GGA-PBEsol run on Cs2Hg3S4 (Ibam), Ba substituting for Cs, 12.5% Ba (remark: doubtful) finished: cell parameter along the b axis = 11.53 Å
GGA-PBE run on GeHfO₄ (Cmmm, orthorhombic) finished: cell parameter along the b axis = 6.700 Å, lattice parameter c = 3.073 Å, ρ = 7.743 g/cm^3, ⟨d_NN⟩ = 1.959 Å, mean nearest-neighbour (NN) distance of hafnium for a coordination number of 6 = 2.074 Å
r²SCAN+D3(BJ) run on BeCl₂ (C2/c, monoclinic), Br-on-Cl substitution, 1 in 20 (remark: doubtful) finished: cell parameter along the b axis = 9.756 Å, lattice parameter c = 5.184 Å
GGA-PBEsol run on BC₇Cs (Amm2, orthorhombic), P-on-C substitution (site 2 of 5), 14.3% P finished: cell parameter along the b axis = 5.331 Å, lattice parameter c = 9.261 Å, mean dopant-site bond length (CN = 3) = 1.700 Å, relative variation of the volume per atom = 12.71 %